Computed values

gaseous RhOCl, name: chlorooxorhodium | binary-encounter-Bethe (BEB) theory on G0W0 levels//ωB97X-D3(BJ) (remark: not checked against measurements) | total electron-impact ionization cross section at 100 eV 10.3 Å² | total electron-impact ionization cross section at 200 eV 8.53 Å² | total electron-impact ionization cross section at 500 eV 5.19 Å² | total electron-impact ionization cross section at 1000 eV 3.19 Å²